{"formula": "Y2Rh6B", "sg": "Fm-3m", "xc": "DFT-r2SCAN", "crystallographic density Dx [g/cm^3]": 9.83, "energy relative to competing phases [meV per atom]": -27, "E_coh [eV atom⁻¹]": 5.98, "total DOS at the Fermi energy [per eV per atom]": 0.65}
{"formula": "ReOs3Ir3", "sg": "P6_3/m", "xc": "DFT-r2SCAN", "crystallographic density Dx [g/cm^3]": 22.37, "energy relative to competing phases [meV per atom]": 9, "E_coh [eV atom⁻¹]": 7.71, "total DOS at the Fermi energy [per eV per atom]": 0.70}